Q: What does r²SCAN+SOC give for In incorporated on the Y sublattice in yttrium hexaboride (Pm-3m) (1 out of 8)?
A: The substitution energy E_sub is 4.13 eV.

Q: What does SevenNet-l3i5 (machine-learned potential) give for Nb2CoAl3 (P63/mmc)?
A: The average volume per atom is 14.8 Å^3/atom.

Task: estimate the rev-vdW-DF2 result for Pd incorporated on the Si sublattice in 1T-silicon ditelluride (P-3m1) (1 out of 9).
Answer: density of states within about 0.4 eV of the Fermi energy 0.432 states/eV per atom

Task: estimate the HSE06 result for a neutral Zn vacancy (site 2 of 2) in magnesium cadmium zinc sulfide Mg3CdZn2S6 (R3m) (48-site supercell).
Answer: calculated max. energy gap near EF 2.085 eV, calculated highest occupied to lowest unoccupied eigenvalue gap 0.449 eV, total spin moment ms of the cell 2 μ_B and max. atomic spin moment ms 0.389 μ_B

Q: What does Stillinger-Weber (force field) give for CdZn5Se4Te2 (P31m)?
A: The average volume per atom is 25.5 Å^3/atom.

Q: What does r2SCAN give for Cu incorporated on the Fe sublattice in Fe-Ir compound FeIr3 (Pm-3m) (1 out of 8)?
A: The cell length a is 3.809 Å, the mean distance between the dopant and its 12 nearest neighbours is 2.702 Å and the atomic volume change ΔΩ/Ω0 is -0.187 %.

Task: estimate the DD-r²SCANH result for a neutral O vacancy in magnesium orthogermanate (Fddd) (28-site supercell).
Answer: calculated max. energy gap near EF 5.626 eV and calculated highest occupied to lowest unoccupied eigenvalue gap 5.626 eV
Experiment gives Mg2GeO4 (spinel, Fd-3m) an optical gap of 5.1 eV (film, spectroscopic ellipsometry).

Task: estimate the LDA result for the (11-20) surface plane of Ni-Sn compound NiSn (P63/mmc) (13.7 Å thin film).
Answer: density of states within about 0.2 eV of the Fermi energy 0.565 states/eV per atom

Task: estimate the SG4 result for the (110) surface of LaRu2AlO6 (Pmn21) (8.9 Å film).
Answer: electron affinity χ 3.77 eV

Q: What does PBEsol give for CePd2Al2In6 (C2/m)?
A: The crystallographic density Dx is 7.807 g/cm³, the average nearest-neighbor distance is 2.670 Å, the cell length a is 12.28 Å, the lattice constant b is 4.732 Å, the lattice constant c is 9.518 Å and the conventional-cell β is 122.6 °.

Task: estimate the r2SCAN result for a neutral Sn vacancy in barium strontium tin oxide Ba4SrSn3O12 (Im-3m) (40-site supercell).
Answer: average outward displacement of the defect's nearest neighbors 0.124 Å and largest atomic shift in the host crystal 0.160 Å

Q: What does PBEsol give for Sr3As2 (P-3m1)?
A: The K0 is 36 GPa.

Task: estimate the BEEF-vdW result for the yttrium bismuth telluride Y3BiTe2 (C2/m).
Answer: average volume per atom 30.5 Å^3/atom

Q: What does PBEsol give for ZnW8N9 (Cc) (middle pair) (remark: doubtful: the cell, or its vacuum, may be too small for this result)?
A: The defect pairing energy (negative when pairing is favourable) is 0.221 eV.

Task: estimate the PBEsol result for the (10-11) surface plane of Pt-Ag compound PtAg (R-3m) (9.6 Å thin film).
Answer: electron work function 4.91 eV

Task: estimate the r2SCAN result for Ga5N3Se2S (Pmm2).
Answer: reflectivity R(λ = 589 nm) 23.51 %, real refractive index (589 nm) 2.855, optical extinction coefficient at a wavelength of 589 nm 0.264, real refractive index (193 nm) 2.619 and optical extinction coefficient at a wavelength of 193 nm 2.050

Q: What does HSE06 give for the (010) surface of SbAlTe3 (P21/m) (6.1 Å film)?
A: The calculated smallest valence-to-conduction band gap at the same k-point is 1.492 eV.

Q: What does r2SCAN give for the (10-10) surface of alpha-NiS (P63/mmc) (11.8 Å film)?
A: The density of states within about 0.2 eV of the Fermi energy is 0.650 states/eV per atom.

Task: estimate the HSE06 result for Hf2ZrPdNiCuAl3 (Pm).
Answer: density of states within about 0.4 eV of the Fermi energy 0.436 states/eV per atom and formation energy referenced to the P-6 phases of Zr3PdNiCuAl3 and Hf3PdNiCuAl3 -0.934 meV atom⁻¹

Q: What does r²SCAN+rVV10 give for the (11-20) surface plane of lanthanum iron silicide LaFe2Si (R-3m) (8.1 Å thin film)?
A: The magnetization M is 1.08 μB/atom.

Q: What does MVS give for Sn incorporated on the Sb sublattice (next to 3 Ag) in barium silver gold antimonide Ba2AgAuSb2 (P-6m2) (1 out of 8)?
A: The density of states within about 0.4 eV of the Fermi energy is 0.189 states/eV per atom.

Q: What does HISS give for the (110) surface plane of Ca-Ag-In compound Ca2AgIn (Fm-3m) (7.9 Å thin film)?
A: The electron work function is 3.35 eV.

Task: estimate the PET-OMat-S (machine-learned potential) result for Sb incorporated on the Nb sublattice (site 3 of 3) in titanium niobium nitride Ti2Nb4N3 (Cm) (1 out of 12).
Answer: substitution energy E_sub 2.86 eV

Task: estimate the HSE06 result for neutral Y on the Mn site in yttrium manganese silicide YMnSi (Pnma) (24-site supercell).
Answer: density of states within about 0.4 eV of the Fermi energy 0.452 states/eV per atom, spin polarization near the Fermi level -2.12 %, total spin moment ms of the cell 6.294 μ_B and max. atomic spin moment ms 4.187 μ_B

Q: What does PBEsol give for the (001) surface plane of titanium germanide TiGe (Cmcm) (5.5 Å thin film)?
A: The calculated VBM–CBM gap is 0.00 eV.

Task: estimate the HSE06 result for the (10-11) surface of Ca4Ag2Ga (R-3m) (4.4 Å film).
Answer: calculated VBM–CBM gap 0.00 eV

Task: estimate the rev-vdW-DF2 result for an ultrathin sheet of scandium aluminum chloride ScAlCl6 (R3) (2 ML).
Answer: cleavage energy 0.20 J/m^2

Q: What does HSE06 give for a neutral Te vacancy (site 3 of 3) in a sheet of bismuth(III) telluride (30-site supercell)?
A: The ionization potential is 5.09 eV.

Q: What does HSE06 give for InAl2NAs2 (Cm) (remark: doubtful: it includes the strain energy of another functional's geometry)?
A: The formation energy is -0.47 eV/atom.

Task: estimate the r2SCAN result for the indium gallium aluminum phosphide InGaAlP3 (Pm).
Answer: cell length a 6.883 Å, lattice constant b 3.962 Å and lattice constant c 9.710 Å

Q: What does SCAN+rVV10 give for SmAu2Si2 (I4/mmm)?
A: The magnetization M is 1.13 μB/atom.

Q: What does r2SCAN give for a neutral Ir vacancy in yttrium iridium germanide YIrGe (Pnma) (24-site supercell)?
A: The average outward displacement of the defect's nearest neighbors is 0.039 Å and the largest atomic shift in the host crystal is 0.175 Å.